First-principles data

Task: estimate the mBEEF result for a neutral Zr vacancy in Zr2TiGe2 (P4/mbm) (30-atom cell, from the pure elements) (remark: doubtful: it includes the strain energy of another functional's geometry).
Answer: formation enthalpy 3.65 eV

Task: estimate the r²SCAN+SOC result for neutral tin on the gold site (SnAu) (4-fold site) in orthorhombic Au3Ba2SnZn4 (C222, orthorhombic) (30-atom cell, from the pure elements) (remark: doubtful: it includes the strain energy of another functional's geometry).
Answer: formation enthalpy 0.11 eV

Q: What does N12 give for the neutral selenium vacancy (VSe) (next to 3 Ge and 3 Sn) in trigonal GeSeSn2Te2 (P3m1, trigonal) (48-atom cell, from the pure elements) (remark: doubtful: it includes the strain energy of another functional's geometry)?
A: The formation enthalpy is 2.30 eV.

Task: estimate the r²SCAN+rVV10 result for the neutral barium vacancy (VBa) in cubic Ba2HfO6Y (Fm-3m, cubic) (40-atom cell, from the pure elements).
Answer: formation enthalpy 9.79 eV

Task: estimate the DFT-r2SCAN result for the neutral gallium vacancy (VGa) (5-fold site) in tetragonal Ga2IrLaPd (P4/nmm, tetragonal) (30-atom cell, from the pure elements).
Answer: formation enthalpy 2.33 eV

Task: estimate the LAK result for a neutral Mg vacancy (site 1 of 4) in Mg7CuO8 (P4/mmm) (32-atom cell, from the pure elements) (remark: doubtful: it includes the strain energy of another functional's geometry).
Answer: formation enthalpy 5.73 eV

Task: estimate the DFT (LDA) result for a neutral Cd vacancy (next to 4 Te) in Cd3Hg3S2Te4 (Pm) (24-atom cell, from the pure elements) (remark: doubtful: it includes the strain energy of another functional's geometry).
Answer: formation enthalpy 2.18 eV

Q: What does DFT-HSE06 give for a neutral Al-on-Co antisite in TaCoAl2 (P4/mmm) (32-atom cell, from the pure elements) (remark: doubtful: it includes the strain energy of another functional's geometry)?
A: The formation enthalpy is -0.16 eV.

Q: What does TM give for a neutral Te vacancy (site 2 of 2) in Cd7HgS6Te2 (P3m1) (48-atom cell, from the pure elements) (remark: doubtful: it includes the strain energy of another functional's geometry)?
A: The formation enthalpy is 1.49 eV.

Task: estimate the DFT-r2SCAN result for a neutral O vacancy (4-fold site) in RbAmCO5 (P63/mmc) (48-atom cell, from the pure elements) (remark: doubtful: it includes the strain energy of another functional's geometry).
Answer: formation enthalpy 2.52 eV

Q: What does PET-OMat-S (machine-learned potential) give for a neutral arsenic self-interstitial (As_i) in trigonal AsHf4PSb2 (P-3m1, trigonal) (32-atom cell, from the pure elements)?
A: The formation enthalpy is 2.97 eV.

Q: What does DFT-HSE06 give for neutral gallium on the arsenic site (GaAs) (next to 1 Ga and 5 In) in triclinic As2Ga3In4Sb5 (P1, triclinic) (28-atom cell, from the pure elements) (remark: doubtful: it includes the strain energy of another functional's geometry)?
A: The formation enthalpy is 0.51 eV.